Calculated properties

With transition-state theory on r2SCAN+rVV10, we obtain for the reaction SiH(NMe2)3 → Si(NMe2)3* + H* (SiH(NMe2)3 = tris(dimethylamino)silane) at a full inhibitor layer of aniline (bound by aniline → C6H6N* + ½ H2; 2.7 per nm²) on bare W(110) slab (A = 1.48 nm², P = 10 Pa) (remark: not checked against measurements; with estimated vibrations) an activation energy for reaction out of the adsorbed state from the Arrhenius equation at 250 °C of 1.63 eV, a base-10 logarithm of the Arrhenius A factor for reaction from the adsorbed precursor state in s⁻¹ at 250 °C of 10.3, a base-10 logarithm of the unimolecular rate constant from the adsorbed state in s⁻¹ at 250 °C of -5.4, a lg(k_rev/s⁻¹), T = 250 °C of -6.0 and a log10 of the reaction probability per impingement at T = 250 °C of -16.7.
With transition-state theory on r2SCAN+rVV10, we obtain for the reaction O-H* + ZrCl4 → O-ZrCl3* + HCl at a full inhibitor layer of (dimethylamino)trimethylsilane (bound by SiMe3(NMe2) + H* → SiC3H9* + C2H7N; 2.5 per nm²), less one molecule per cell, on OH-terminated amorphous HfO₂ (6.7 OH nm⁻²) (A = 1.19 nm², P = 10 Pa) (remark: not checked against measurements; one patch of a glass that a learned potential made; with estimated vibrations) an activation energy for reaction out of the adsorbed state from the Arrhenius equation at 250 °C of 0.87 eV, a base-10 logarithm of the Arrhenius A factor for reaction from the adsorbed precursor state in s⁻¹ at 250 °C of 13.1, a base-10 logarithm of the unimolecular rate constant from the adsorbed state in s⁻¹ at 250 °C of 4.7, a lg(k_rev/s⁻¹), T = 250 °C of 9.8 and a log10 of the reaction probability per impingement at T = 250 °C of 0.0.
Calculations on the reaction [C2H4S2]H* + Hf(NMe2)4 → [C2H4S2]Hf(NMe2)3* + HNMe2 (Hf(NMe2)4 = tetrakis(dimethylamido)hafnium) at a full inhibitor layer of 1,2-ethanedithiol (bound by ethanedithiol → C2H5S2* + ½ H2; 3.2 per nm²), less one molecule per cell, on bare Ru(0001) slab (A = 1.57 nm², P = 10 Pa) with transition-state theory on r2SCAN+rVV10 (remark: not checked against measurements; with estimated vibrations) yield an activation energy for reaction out of the adsorbed state from the Arrhenius equation at 250 °C of 0.12 eV, a base-10 logarithm of the Arrhenius A factor for reaction from the adsorbed precursor state in s⁻¹ at 250 °C of 8.6, a base-10 logarithm of the unimolecular rate constant from the adsorbed state in s⁻¹ at 250 °C of 7.5, a lg(k_rev/s⁻¹), T = 250 °C of 0.6, an E_a,des of the gaseous product at 250 °C (Arrhenius) of 0.73 eV and a log10 of the attempt frequency for desorption of the volatile product in s⁻¹ at 250 °C of 18.1.
With transition-state theory on HSE06-D3(BJ)//r2SCAN+rVV10, we obtain for the reaction Ru(EtCp)2 → RuC14H17* + H* (Ru(EtCp)2 = bis(ethylcyclopentadienyl)ruthenium) at a full inhibitor layer of aniline (bound by aniline → C6H6N* + H*; 1.4 per nm²), less one molecule per cell, on dried a-SiO₂ with strained, exposed Si sites and 1.4 free OH/nm² (A = 1.45 nm², P = 10 Pa) (remark: not checked against measurements; an unconfirmed saddle; crowded by its periodic images; one patch of a glass that a learned potential made; the slab has a lower form; with estimated vibrations) an activation energy for reaction out of the adsorbed state from the Arrhenius equation at 250 °C of 0.85 eV and a base-10 logarithm of the unimolecular rate constant from the adsorbed state in s⁻¹ at 250 °C of 2.9.
Calculations on the reaction C4H10O3P* + H2O → BuPO3H2 + OH* at a full inhibitor layer of butylphosphonic acid (bound by BuPO3H2 → PC4H10O3* + ½ H2; 5.6 per nm²) on bare TiN(100) slab (A = 1.78 nm², P = 10 Pa) with transition-state theory on rev-vdW-DF2//r2SCAN+rVV10 (remark: r2SCAN+rVV10 missed its lab check on layers' densities and losses; a higher saddle may lie on the way; its electronic state is in doubt) yield an activation energy for reaction out of the adsorbed state from the Arrhenius equation at 250 °C of 1.70 eV and a base-10 logarithm of the unimolecular rate constant from the adsorbed state in s⁻¹ at 250 °C of -6.4.
Calculations on the reaction Ru(tmm)(CO)3 → Ru(tmm)(CO)2* + CO* (Ru(tmm)(CO)3 = tricarbonyl(trimethylenemethane)ruthenium) at a full inhibitor layer of butanethiol (bound by BuSH → C4H9S* + ½ H2; 5.9 per nm²) on bare Cu(100) slab (A = 1.01 nm², P = 10 Pa) with transition-state theory on optB88-vdW//r2SCAN+rVV10 (remark: not checked against measurements; a higher saddle may lie on the way; a surface atom is drawn up, over an unknown barrier; an unconfirmed saddle; with estimated vibrations) yield an activation energy for reaction out of the adsorbed state from the Arrhenius equation at 250 °C of 2.68 eV, a base-10 logarithm of the unimolecular rate constant from the adsorbed state in s⁻¹ at 250 °C of -13.1 and a log10 of the forward rate per site in s⁻¹ at 250 °C, ignoring the reverse reaction of -22.9.
Calculations on the reaction N-H* + MoCl5 → N-MoCl4* + HCl on (2×1)-reconstructed Si(100) with each dimer capped by one NH₂ and one H (NH₂ groups all on the same side of the row) (A = 1.18 nm², P = 10 Pa) with transition-state theory on r2SCAN+rVV10 (remark: this method missed its lab check on sticking probabilities; a higher saddle may lie on the way; includes a rearrangement of the surface; the adsorbed molecule has a nearly broken bond; the saddle covers only part of the step; the saddle may be that of another motion) yield an activation energy for reaction out of the adsorbed state from the Arrhenius equation at 250 °C of 0.90 eV, a base-10 logarithm of the Arrhenius A factor for reaction from the adsorbed precursor state in s⁻¹ at 250 °C of 11.6 and a base-10 logarithm of the unimolecular rate constant from the adsorbed state in s⁻¹ at 250 °C of 3.0.
With transition-state theory on r2SCAN+rVV10, we obtain for the reaction O-H* + MoO2Cl2 → O-MoO2Cl* + HCl at a full inhibitor layer of trimethoxy(propyl)silane (bound by Si(nPr)(OMe)3 + H* → SiC5H13O2* + CH4O; 2.0 per nm²) on a-WO₃ with 4.1 OH/nm² (W native oxide model) (A = 1.46 nm², P = 10 Pa) (remark: not checked against measurements; from a constrained structure, not a true saddle; one patch of a glass that a learned potential made; with estimated vibrations) an activation energy for reaction out of the adsorbed state from the Arrhenius equation at 400 °C of 1.16 eV, a base-10 logarithm of the Arrhenius A factor for reaction from the adsorbed precursor state in s⁻¹ at 400 °C of 13.2, a base-10 logarithm of the unimolecular rate constant from the adsorbed state in s⁻¹ at 400 °C of 4.6 and a log10 of the reaction probability per impingement at T = 400 °C of -8.2.